Calculated properties

Crystal  Symmetry  System  Theory  Remark  Result  observed
θ-aluminium oxide  -  +3.38% [100]/[010] shear strain  mBJ  doubtful: the differences between the cells may be largely numerical noise or rounding  m_e* 0.43 m_0  -
chalcopyrite silver indium diselenide  I-42d, tetragonal  ε_[001] = +1.6%, uniaxial  HSE06  -  strong-absorption onset (α = 10 μm⁻¹) 2.533 eV; R(589 nm) 21.65 %; index of refraction n for 589 nm light 2.703; extinction coefficient at 589 nm 0.295; index of refraction n for 193 nm light 2.254; extinction coefficient at 193 nm 1.525  unstrained AgInSe2 (chalcopyrite, I-42d): refractive index = 2.62 (at 10600 nm)
Mo2 Si10 Ta1 V2  I4/mmm, tetragonal  -  LDA  -  calculated bandgap 0.00 eV  -
Pb5 Se6 Zn1  C2/m, monoclinic  -  r2SCAN  -  min. Zn–1NN distance 2.450 Å; longest Zn–X distance (X = first-shell neighbor) 2.450 Å  -